Within DFT-r2SCAN, Sr3IrN3 (space group P6_3/m, no. 176) is found to have a theoretical density of 6.08 g/cm³, a signed distance to the hull of all other phases (positive above) of 40 meV atom⁻¹, an E_coh per atom of 4.50 eV/atom and a Fermi-level density of states of 0.47 per eV per atom.